Computed values

## electron-impact dissociative attachment of CH2FBr gas forming CH2Br and F⁻
B2GP-PLYP-D3(BJ)//ωB97X-D3(BJ) results
remark: not checked against measurements
thermochemical threshold at 0 K: 1.24 eV

## Hf(NMe2)4 adsorbed on hydroxylated monoclinic ZrO2(-111), with 4.5 bridging OH per nm², coverage 0.75 per nm², intact
RPA+rSE@PBEsol//r2SCAN+rVV10 results
remark: not checked against measurements; a bond of the surface opens
ΔE_ads (negative means binding): -3.11 eV

## Mo native oxide, modeled as a-MoO3 with 4.1 OH/nm², reaction C3H9OSi* + H* → C3H10OSi at a full inhibitor layer of (dimethylamino)trimethylsilane (bound by SiMe3(NMe2) + H* → SiC3H9* + C2H7N; 2.7 per nm²), 1.46 nm² cell
rev-vdW-DF2//r2SCAN+rVV10 results
remark: r2SCAN+rVV10 missed its lab check on layers' densities and losses; one patch of a glass that a learned potential made
energy change of reaction, with the products still adsorbed: 0.47 eV
energy of reaction to the separated products: 0.92 eV
energy cost of desorbing the volatile by-product: 0.45 eV

## interstitial hydrogen in amorphous indium gallium zinc oxide (In:Ga:Zn = 1:3:2), 168-atom sample no. 2, Fermi level at the conduction band minimum, against ½H2
DFT (r2SCAN) results
remark: a learned potential made the glass; the activation energy is too high, to judge by measurements
ΔEf(min) + ΔEm(long-range) for charge state +1: 0.42 eV

## cubic C (Fd-3m, #227), in compression along [110], other stresses relaxed
DFT (r2SCAN) results
strain perpendicular to both the compression axis and [001] at 12% axial shortening: 0.0 %
strain perpendicular to both the compression axis and [001] at 14% axial shortening: 0.0 %
strain perpendicular to both the compression axis and [001] at 16% axial shortening: -0.1 %
strain perpendicular to both the compression axis and [001] at 18% axial shortening: -0.1 %
strain perpendicular to both the compression axis and [001] at 20% axial shortening: -0.1 %
strain perpendicular to both the compression axis and [001] at 22% axial shortening: 1.0 %

## fluorinated m-HfO2(-111), F areal density 18.3 × 10¹⁴ cm⁻², reaction Hf(acac)* + 3 F* → Hf vacancy + HfF3(acac)(g) at a top Hf atom (originally bonded to already come out onto the surface, 6.3 Å from its site, and has 6 F), in a rebuilt form of the surface, 1.31 nm² cell
RPBE//r2SCAN+rVV10 results
remark: not checked against measurements; the surface has many rebuilt forms, and lower ones may exist; the surface is metastable, as it has a lower form
desorption energy of the volatile etch product: 0.64 eV

## zinc-blende Si0.5Ge0.5 (F-43m, #216), interstitial zinc atom, an ordered alloy, in the lowest form on its migration path
hybrid DFT (HSE06) results
remark: a rival form or path lies close; not checked against measurements
trace of the relaxation volume tensor for q = +2, EF at the VBM: 13.8 Å3
relaxation volume in charge state +2 with the Fermi level at the conduction band minimum: 8.2 Å3

## adsorbed CH2CC on Ni(111)
r2SCAN+rVV10//rev-vdW-DF2 results
remark: the same calculation in rev-vdW-DF2 missed its lab check
formation energy with CH4(g) and H2(g) as reference states: 4.03 eV